Simulation summary

Ba2Cu2NiF12 (space group #2), calculated at 600 K by r2SCAN+U -> 100 × F_cubic/F_harmonic at classical thermal displacements 29, 4ph percentage of the scattering rate of heat-carrying modes 16, tunnelling contribution as a percentage of thermal conductivity 37
pyrochlore Pt2In2O7, calculated at 300 K by r2SCAN meta-GGA -> 100 × F_cubic/F_harmonic at classical thermal displacements 11, 4ph percentage of the scattering rate of heat-carrying modes 7, tunnelling contribution as a percentage of thermal conductivity 3
SrFe2(SeO3)4 (space group P2/m), at 600 K by r2SCAN+U -> 100 × F_cubic/F_harmonic at classical thermal displacements 22, 4ph percentage of the scattering rate of heat-carrying modes 22, tunnelling contribution as a percentage of thermal conductivity 27
SrPdIrO6 (space group #163), calculated at 300 K by r2SCAN meta-GGA -> 100 × F_cubic/F_harmonic at classical thermal displacements 14, 4ph percentage of the scattering rate of heat-carrying modes 5, tunnelling contribution as a percentage of thermal conductivity 3